DFT-r2SCAN predicts that an In atom (neighbours O at 2.10, 2.13, 2.16, 2.17 and 2.47 Å; nearest metal Ga at 2.96 Å; 2.15 Å from the defect) with the most spin in its sphere at an O vacancy with one H 2.9 Å away (charge 0; as H on metal; the missing O was bonded to 3 In and 1 Ga; the metals nearest to the vacant site are In at 1.8 Å, In at 2.2 Å, Ga at 2.2 Å, In at 3.4 Å and In at 3.6 Å) in amorphous-phase InGaZnO4 (remark: not checked against measurements; a learned potential made the glass; it may ionize in a larger cell; this method's Ga and In couplings were 30 to 70% too small in two measured radicals; the isotropic part lacks core polarization; this form is never the stable one in HSE06) has an isotropic hyperfine parameter a for In-115 of 1898 MHz, a smallest-magnitude eigenvalue of the In-115 hyperfine matrix of 1845 MHz, a principal hyperfine parameter Aii of ¹¹⁵In (second largest in magnitude) of 1852 MHz and a largest-magnitude eigenvalue of the In-115 hyperfine matrix of 1998 MHz.